First-principles data

Ag$_{2}$BeSiS$_{4}$ in I-4, No. 82
functional: HSE06
theoretical min. direct gap: 3.53 eV
mass per unit volume: 4.12 g/cm^3
ΔE vs. competing phases: 0 meV/atom